Computed values

When the reaction Si-O + NH3 → Si-NH2 + H-O of one molecule with one Si-O bond in amorphous Hf2Si2O5N2 (at one 1.6 Å bond picked as typical, with the attacked Si bonded to 2 O and 2 N, and the leaving O to 1 Si and 2 Hf at angles of 94° and 154° to the bond) is calculated with rev-vdW-DF2 on r2SCAN+rVV10 geometries (remark: barely checked against measurements; a learned potential made the glass; other bonds change too; probably about 0.2 eV too low, to judge by coupled cluster on molecules; the search is unsure in glasses with a metal; the highest of 3 saddles; includes the molecule's move from another atom, where it may react more easily; a higher saddle may lie on the way), the activation energy relative to the molecule's lowest-energy state next to the bond is 1.97 eV.

When the surface reaction SiH2F2(a) → SiHF2(a) + H(a) on the Si termination of HfSi(210) (unit cell axes b < c < a) is calculated with harmonic transition-state theory on optB88-vdW//rev-vdW-DF2 (remark: the same calculation in rev-vdW-DF2 missed its lab check on barriers), the log10 of the forward rate constant in s⁻¹ at 200 °C is 10.8, the log10 of the forward rate constant in s⁻¹ at 300 °C is 11.3, the log10 of the forward rate constant in s⁻¹ at 400 °C is 11.6, the base-10 logarithm of the per-site reverse rate constant in s⁻¹ at 300 °C and unit coverages is 12.5 and the log10 of the reactive sticking probability at 300 °C is 0.0.

When Zn on N's site in Ta4N5 [I4/m] (the lowest of the inequivalent sites, rich limits set by the pure elements or spontaneous vacancies, ignoring other compounds) is calculated with r2SCAN meta-GGA (remark: not checked against measurements), the Zn impurity formation energy in the Ta-rich limit, referenced to bulk Zn is 1.95 eV and the Zn impurity formation energy in the N-rich limit, referenced to bulk Zn is 3.52 eV.

When CO at the OH-terminated Si(111) surface, one OH per topmost Si (intact molecule, surface coverage 0.87 nm^-2) is calculated with ωB97M-V//r2SCAN+rVV10 (remark: not checked against measurements; an idealized termination), the binding energy to the surface (negative if bound) is -0.21 eV.